monoclinic Ge1 Hf2 O8 Ti1 [#3], uniaxially strained by -1.5% along [001]
functional: DFT (PBEsol)
remark: doubtful
mean electron effective mass: 1.11 m_e

monoclinic As3 Mo4 P1 [#5], (100) in-plane biaxial strain of -1%
functional: DFT-LDA
volume: 15.0 Å³/atom

molybdenum disulphide (MoS2), two-dimensional structure, uniaxial Δa/a0 = +1.5%, with a the shortest lattice vector
functional: DFT (PBEsol)
lowest optical phonon at the zone centre (negative if imaginary): 282.2 cm⁻¹

Al3B3N5As [Amm2]
functional: rev-vdW-DF2
density: 3.030 g/cm³
mean distance to the nearest neighbour: 1.620 Å
lattice constant a: 6.250 Å
lattice constant b: 2.739 Å
lattice constant c: 16.54 Å
mean distance from the As site to its first shell of neighbours: 1.945 Å

tetragonal Mo1 O12 W3 [#107], -3% equibiaxial strain in (001), other strain components zero
functional: PW91
remark: doubtful: the gap is so narrow that the bands may be inverted
hole mass (harmonic mean over directions): 1.523 m_e

rhombohedral Al1 B1 N2 [#160], +1% [0001] uniaxial strain, lateral dimensions fixed
functional: DFT (PBEsol)
mean distance to the nearest neighbour: 1.648 Å
shortest distance from Al to its first shell of neighbours: 1.810 Å
longest distance from Al to its first shell of neighbours: 1.897 Å

Ag1 Cl6 Nb1, two-dimensional structure, in the NaNbCl6 lattice
functional: HSE06@PBE
electron affinity: 4.68 eV

tetragonal iron (Fe) [#139], -1.5% equibiaxial strain in (001), other strain components zero
functional: r2SCAN meta-GGA
density of states within about 0.4 eV of the Fermi level: 1.011 states/eV per atom
largest spin moment on one atom: 2.344 μB
energy relative to the unstrained cell: 3.111 meV/atom
mean in-plane stress, positive in tension: -4.503 GPa
observed: unstrained Fe (γ (fcc)): ordered moment 0.7 μB (for Fe, precipitates in fcc copper, 1.5-4.6 K, neutron diffraction)

tetragonal Ca2 Co1 O6 V1 [#123]
functional: DFT (PBE)
lattice constant a: 3.800 Å
lattice constant c: 7.461 Å
density: 4.409 g/cm³
mean distance to the nearest neighbour: 2.012 Å

trigonal Al1 Ga2 P3 [#156]
functional: HSE06@PBE
calculated band gap: 2.25 eV

monoclinic Mg5 O7 Zn2 [#12]
functional: rigid-ion Morse (force field)
shear modulus (Hill average): 104.0 GPa
Young's modulus (Hill average): 260.1 GPa
Poisson's ratio (Hill average): 0.251
longitudinal speed of sound in a polycrystal: 8.242 km/s
transverse speed of sound in a polycrystal: 4.754 km/s
elastic Debye temperature: 744.9 K

monoclinic As1 Nb2 P1 [#9]
functional: DFT (PBEsol)
formation energy: -0.92 eV/atom